Calculated properties

Compound; Space group; Theory; Plasma energy [eV]; √⟨v_F²⟩ [×10⁵ m/s]; Bulk resistivity × electron mean free path [×10⁻¹⁶ Ω m²]; Minimum plasma frequency [eV]; Drude plasma energy (maximum over directions) [eV]; Resistivity scaling figure of merit ρλ for the best axis [×10⁻¹⁶ Ω m²]
YScPd₂Al₄; #38; r2SCAN meta-GGA; 3.76; 4.71; 18.0; 2.82; 4.54; 12.9